With r2SCAN molecular dynamics, we obtain for one impact of a neutral 25 eV Ne atom on rearranged form of amorphous Si3N4 with NH2 and NH (incident along the normal, on a line that passes 1.12 Å from N 4.2 Å below the top and 0.41 Å from Si 5.2 Å below the top, slab at 0 K, at the moment of the greatest force on the projectile) (remark: one trajectory, not a mean; a learned potential made the glass) a force felt by the impacting particle of 24.8 eV/Å, a projectile–Si nearest-neighbor distance of 1.37 Å, a projectile depth below the topmost host atom (negative if above) of 4.08 Å and a projectile kinetic energy of 8.48 eV.
With optB86b-vdW on r2SCAN geometries, we obtain for vacancy-mediated Cd diffusion in cubic Hf1 N1 [Fm-3m, No. 225] (on the Hf sublattice, in a pair with one Hf vacancy) (remark: not checked against measurements; activation energies built on it missed their lab check) an activation energy for migration in three dimensions of 4.30 eV and a highest transition-state energy among the impurity hops, referenced to the ground-state impurity–vacancy complex of 1.18 eV.
With PBEsol on HSE06 geometries, we obtain for N on O's site next to interstitial H in cubic Y2O3 [Ia-3] (charge +1, spin 1/2, about C1 symmetry, nucleus: H with 1 N at 1.04 Å and 3 Y at 2.43 to 2.66 Å, part of the defect, 1.04 Å from the atom with the most spin) (remark: this charge is never the stable one) an isotropic ¹H HFCC a_iso of -30.9 MHz, a ¹H dipolar hyperfine coupling T (A∥ = a_iso + 2T) of 20.0 MHz and a spin density integrated over the atom's Voronoi cell of 0.037 electrons.
With HSE06, we obtain for the Si–H complex (Si_C–H_i) in 4H-SiC [P6_3mc, No. 186] (quasi-cubic (k) C site, total magnetic moment 0 μB for q = +1 and 1 μB for q = 0, metastable configuration for q = 0) (remark: one charge is never the lowest (negative U)) a charge-state transition level (+/0) referenced to the VBM of 2.24 eV and a charge-state transition level (+/0) under the CBM of 0.90 eV.
With ωB97M-V//ωB97X-D3(BJ), we obtain for the gas-phase oxidative addition Rh(EtCp) + CH3OH → RhH(CH3O)(EtCp) (remark: this method missed its lab check on transition metals' reaction enthalpies) a ΔH_rxn at 298 K of -100.0 kJ mol⁻¹, a Gibbs free energy change for the reaction at 100 °C and 1 bar of -31.8 kJ mol⁻¹, a Gibbs free energy change for the reaction at 200 °C and 1 bar of -12.9 kJ mol⁻¹, a Gibbs free energy change for the reaction at 300 °C and 1 bar of 5.9 kJ mol⁻¹ and a Gibbs free energy change for the reaction at 400 °C and 1 bar of 24.6 kJ mol⁻¹.
Calculations on the reaction S(g) → S(surface) on initially bare Ru(10-10), after adsorbing 8.7 S per nm² (0.92 nm² cell) with r2SCAN+rVV10 (remark: this method missed its lab check; r2SCAN+rVV10's magnetism here may be an artefact) yield an avg. reaction energy, zero to current coverage of -5.87 eV.
With rev-vdW-DF2, we obtain for the reaction CH3C(C)CH* → CH3CC* + CH* on Al/Cu-terminated θ-CuAl2(101) a d(C–C) at the saddle point for the bond being cleaved of 2.13 Å, a magnitude of the imaginary frequency at the transition state in the rigid-slab approximation of 298 cm-1, a net Bader charge of the adsorbate at the transition state of -3.70 e and a ZPE correction to E_a,fwd of -0.09 eV.
Calculations on the mean spectrum of 8 random O atoms in indium zinc oxide (amorphous, 2 In per 1 Zn) (pristine, quenched model 2, 1 eV broadening, energies calibrated against the measured ZnO peak) with LAK with a full core hole on r2SCAN geometries (remark: not checked against measurements; a learned potential made the glass) yield an O K-edge σ_abs at peak 1 of 2 of 0.93 Mb and an O K-edge absorption cross section at the 2nd of 2 peaks of 0.63 Mb.
Calculations on an In vacancy near the interface of HfO2 on In-terminated InAs(001) (0.2 Å into the InAs from interface 2, the lower cation-terminated (001) face of InAs against HfO2, at a site bonded to 2 As + 3 O) with r²SCAN (remark: one site in one model; includes a wider rearrangement of the stack; the defect moves or rebonds away from this site; not converged with the cell's size; the same calculation in HSE06 missed its lab check) yield an effective correlation energy U for defect charge q = -2 of 0.04 eV.
With r2SCAN with semicore states, we obtain for a Zn atom (bonded to 4 O at 1.94 to 2.05 Å) (the higher in coupling of 2 such) in indium zinc oxide (amorphous, 1 In per 3 Zn) (pristine, quenched model 5) (remark: such values missed their lab check; a learned potential made the glass) a ⁶⁷Zn quadrupolar coupling constant C_Q of 16.1 MHz.
With r2SCAN+rVV10, we obtain for the reaction Si-Si + H2S → Si-SH + H-Si of one molecule with one Si-Si bond in hydrogenated amorphous silicon carbide (SiC:H) with 42% H (modelled as Si40C44H60) (at one 2.4 Å bond picked for a low transition state, with the attacked Si bonded to 3 C and 1 Si, and the leaving Si to 3 C and 1 Si at angles of 96°, 101° and 118° to the bond) (remark: this method missed its lab check on reaction energies; the glass is a bond-switching model; other bonds change too) a Gibbs free energy of reaction at 25 °C with each gas at 1 bar of 0.80 eV, a Gibbs free energy of reaction at 400 °C with each gas at 1 bar of 1.43 eV and a Gibbs free energy of reaction at 900 °C with each gas at 1 bar of 2.23 eV.
Calculations on the reaction Sn(NMe2)4 → Sn(NMe2)3* + NMe2* (dissociative adsorption) on bare anatase TiO2(101) (1.16 nm² cell) with rev-vdW-DF2//r2SCAN+rVV10 (remark: not checked against measurements) yield an E_ads before reaction (negative = bound) of -2.06 eV, a reaction energy ΔE (separated reactants → product) of -2.03 eV and a ΔE from the isolated reactants to the product at the lowest-energy site found of -2.45 eV.
With rev-vdW-DF2//r2SCAN+rVV10, we obtain for the etch step (*NH)SiF3 + H2O(g) → *NH2 + SiF3(OH)(g) (H2O breaking the last Si-N back bond) on low-cristobalite SiO2(101) carrying 4.9 single silanol (≡Si–OH) sites per nm² (cell area 1.63 nm²) (remark: not checked against measurements; the reference surface relaxed to a lower form) an E_ads of the reactant (negative if bound) of -0.62 eV, an energy of reaction for infinitely separated reactants and products of 0.01 eV, an E(separated products) − E(separated reactants) at the best site found of -0.22 eV and a ΔE_rxn from isolated reactants to adsorbed products (before desorption) of -0.97 eV.
Calculations on an O atom (neighbours Ga at 1.83 Å (which has 4 O), In at 2.05 Å (5 O), In at 2.14 Å (5 O); 2.46 Å from the defect) at an O vacancy holding one H (charge +1; as H on metal; the missing O was bonded to 2 In and 1 Ga; nearest metals Ga at 1.7 Å, In at 2.4 Å, In at 2.6 Å, In at 3.3 Å and In at 3.6 Å) in amorphous In-Ga-Zn oxide (In:Ga:Zn = 4:1:1) with HSE06 on r2SCAN geometries (remark: such values missed their lab check; a learned potential made the glass) yield a C_Q (e²qQ/h) of ¹⁷O of 5.23 MHz and a η_Q of 0.31.
With RPBE//rev-vdW-DF2, we obtain for the reaction Rh(acac)(cod)* → Rh(acac)* + cod* on Rh(211) precovered with 1.1 acac per nm² (1.78 nm² cell, acac: acetylacetonate, cod: 1,5-cyclooctadiene) (remark: the barrier may be far too high, as the path may not begin at the reactant's lowest pose; close to its periodic image, so may depend on the cell's size; DFT didn't follow the whole path; the reactant is unbound in this method, so this means little) an activation energy from the adsorbed reactant of 0.96 eV.
Calculations on Mg on B's site next to a vacancy of N in h-BN [P63/mmc] (at the measured lattice, charge +1, spin 1/2, about Cs symmetry) with r2SCAN on HSE06 geometries yield a combined contribution of all boron atoms to the net spin magnetisation of 0.03 electrons, a combined contribution of all magnesium atoms to the net spin magnetisation of 0.00 electrons and a combined contribution of all nitrogen atoms to the net spin magnetisation of 0.97 electrons.
Calculations on the cleavage of the Ge–O bond by aqueous OH⁻ in the Ge(OH)3-OGe(OH)3 cluster model of GeO2 (microsolvated by 6 extra waters, 1 mol/L etchant, associative route) with ωB97M-V/SMD//B3LYP-D4 (remark: this method missed its lab check) yield a free energy of activation ΔG_act (25 °C, max. rise from reactants or any prior minimum) of 23.2 kJ mol⁻¹ and a per-bond log10 TST rate (rate in s⁻¹) for 1 M etchant at T = 25 °C of 8.7.
Calculations on one H2 molecule in amorphous LaAlO3 network (at one cell's bottleneck, in a ring of 2 Al, 4 La and 6 O atoms, centred 1.61 Å from the nearest atom of the undisturbed glass, closest contact H to O 1.61 Å) with PBE0-D3(BJ) on r2SCAN+rVV10 geometries (remark: not checked against measurements; a learned potential made the glass; bonds of the glass change; for the intact gas, which may also react with the glass) yield a permeation activation energy E_P (maximum along the most favorable pathway through the glass, measured from the free gas) of 1.32 eV and a diffusion barrier (highest point on the lowest-barrier path through the glass, relative to the lowest-energy site) of 1.35 eV.
With HSE06 on r2SCAN geometries, we obtain for a Zn atom (bonded to 4 O; 2.87 Å from the defect) at interstitial H (charge -1; as a hydroxyl; nearest metals Zn at 2.3 Å, Zn at 2.5 Å, Zn at 2.5 Å, Zn at 2.6 Å and Zn at 2.9 Å) in a-In–Ga–Zn–O with cation ratio In:Ga:Zn = 1:1:4 (remark: such values missed their lab check; a learned potential made the glass; metals trap two of the electrons, and in HSE06 such forms are almost never as stable as charge +1; includes a lasting rearrangement of the glass) a ⁶⁷Zn quadrupolar coupling constant C_Q of 18.6 MHz.
With r²SCAN, we obtain for O substituting for P at the P core of a 30° Shockley partial in cubic In1 P1 [F-43m, No. 216] (Burgers vector 1/6⟨112⟩, line along ⟨110⟩, glide plane (111), core structure: glide set, with its core atoms paired along the line, one defect per 16.7 Å of line) a nearest-neighbour distance of O in the bulk, charge state +1 of 2.35 Å and a Löwdin atomic charge on O in the bulk (q = +1) of -0.72 e.
With r2SCAN+rVV10, we obtain for an isolated Zr atom adsorbed at the B-type ledge of Pt(111) (triangular microfacet geometry) (remark: this method missed its lab check on metal adatoms; the adatom is metastable, as it's lower once it enters or rearranges the surface; the slab's magnetism may be an artefact) an adatom adsorption energy at the lower step edge, referenced to the isolated atom (negative if bound) of -9.096 eV.
Calculations on the reactant complex of the gas-phase ligand exchange TaH3Br2 + SiH4 → TaH4Br + SiH3Br (singlet) with ωB97X-D3(BJ) yield a r(Ta–Br) of the scissile bond of 2.49 Å, a MBO of the Ta–Br bond that breaks in the reaction of 1.01, a r(Si–H) of the scissile bond of 1.54 Å, a MBO of the Si–H bond that breaks in the reaction of 0.67, a separation of the tantalum and hydrogen atoms between which the reaction forms a bond of 2.05 Å and a Mayer bond order of the new Ta–H bond made by the reaction of 0.24.
With HSE06, we obtain for a near-interface oxygen vacancy in the Al2O3/Ga-terminated GaAs(001) stack (1.3 Å into the amorphous Al2O3 from interface 2, the lower cation-terminated (001) face of GaAs against Al2O3, at a site bonded to 2 Al + 1 Ga) (remark: one site in one model; this method missed its lab check) a vertical transition level relative to the valence band maximum of GaAs, q = +1 → 0 of 1.46 eV, a reorganization energy in the final charge state, q = +1 → 0 of 0.73 eV, a vertical transition level relative to the valence band maximum of GaAs, q = 0 → +1 of -0.08 eV, a reorganization energy in the final charge state, q = 0 → +1 of 0.81 eV and a ΔQ = (Σ m_i ΔR_i²)^½ between charge states +1 and 0 of 5.7 amu^½ Å.
Calculations on the Ga–Mo complex (Ga_In–Mo_In) in cubic In2O3 (charge +2, spin 1/2, on the In site with 6 O at a mean 2.19 Å and the In site with 6 O at a mean 2.19 Å, about C1 symmetry, nucleus: Ga with 5 O at 1.89 to 2.10 Å, part of the defect, 3.51 Å from the atom with the most spin) with PBEsol on HSE06 geometries (remark: the isotropic part lacks core polarization) yield an isotropic hf interaction constant a of ⁶⁹Ga of 42.3 MHz and a b(⁶⁹Ga) (axial hf term, A∥ = a + 2b) of 0.35 MHz.
Calculations on N replacing O in orthorhombic Mg1 O2 Zn1 [Pmc2_1, No. 26] (ordered alloy, 2a site coordinated by 2 Mg and 2 Zn at an average distance of 1.98 Å) with r²SCAN yield a QTAIM charge of the N atom with the defect in the +3 charge state of -0.27 e, a QTAIM charge of the N atom with the defect in the +1 charge state of -1.18 e, a QTAIM charge of the N atom with the defect in the 0 charge state of -1.44 e and a QTAIM charge of the N atom with the defect in the -1 charge state of -1.92 e.
Calculations on the dissociation of adsorbed SiH3N(CH3)2 into adsorbed N(CH3)2 and SiH3 on Si-terminated CoSi2(111) with 5.4 preadsorbed Co atoms per nm² (supercell area of 1.12 nm²) with optB88-vdW//rev-vdW-DF2 (remark: the same calculation in rev-vdW-DF2 missed its lab check on clean surfaces' barriers; an adsorbed state may be short-lived; it may split as it lands) yield an activation energy from the adsorbed reactant of 1.39 eV.
With r²SCAN, we obtain for V_O–F complex near the a-La2O3/a-SiO2 interface (in the amorphous La2O3, 2.4 Å away from interface 1) (remark: one site in one model; the glass itself may hold the carrier; the same calculation in HSE06 missed its lab check) a thermodynamic charge-state transition energy (+1/0) measured from the valence band top of amorphous La2O3 of 3.32 eV.
With TASK, we obtain for an O vacancy with added S near the interface of amorphous HfO2 on amorphous InGaZnO4 (0.0 Å into the amorphous HfO2 from interface 1) (remark: one site in one model; the glass itself may hold the carrier; the defect moves or rebonds away from this site; includes a wider rearrangement of the stack; the same calculation in HSE06 missed its lab check) a thermodynamic charge-state transition energy (+6/+4) measured from the valence band top of amorphous InGaZnO4 of 1.60 eV.
With r2SCAN molecular dynamics, we obtain for the recoil ejection of HfCl4 from the surface of a-HfO2, initially bare, after adding HCl at 7.5 nm⁻² (outward-normal kick to the whole HfCl4 group incl. shared ligands, 2 Hf-Cl and 2 Cl-Hf bonds to the surface, Hf 2.09 Å below the highest atom, 1.19 nm² cell, 0 K, single trajectory at 4.046 eV recoil) (remark: may be off, as the trajectory didn't conserve energy well; a learned potential made the glass) a net potential-energy increase ΔE_p after 514.3 fs of 2.78 eV, a net potential-energy increase ΔE_p after 625.3 fs of 2.74 eV and a net potential-energy increase ΔE_p after 737.8 fs of 2.64 eV.
Calculations on Ir on W's site in W2C [P-31m] (rich limits set by the pure elements or spontaneous vacancies, ignoring other compounds) with RPBE on r2SCAN geometries (remark: not checked against measurements) yield a solution energy of Ir under W-rich conditions, relative to bulk Ir of 1.09 eV and a solution energy of Ir under C-rich conditions, relative to bulk Ir of 1.04 eV.
With rev-vdW-DF2, we obtain for the reaction TaCl5* + Al* → TaCl4* + AlCl* on Al-terminated Al3Ta(110) precovered with 17.2 Al per nm² (1.4 nm² cell) a stretched Ta-Cl bond length in the TS geometry (bond breaking) of 3.29 Å, a TS Cl···Al distance (bond formation) of 2.92 Å, a magnitude of the imaginary frequency at the transition state in the rigid-slab approximation of 40 cm-1, a net Bader charge of the adsorbate at the transition state of -1.08 e and a ZPE correction to E_a,fwd of -0.02 eV.
With RPBE//rev-vdW-DF2, we obtain for the reaction NiCl2* + Si* → NiCl* + SiCl* on Ni-terminated δ-Ni2Si(100) (axes b < a < c) precovered with 13.4 Si per nm² (supercell area of 1.05 nm²) (remark: the clean surface's value is doubtful; the barrier may be too low, as DFT didn't follow the whole path) a change in transition-state energy from the clean surface, with both energies relative to the gas of 0.85 eV.